- Ir1 Y3 in Pnma: r²SCAN root mean square Fermi velocity 1.75 10⁵ m/s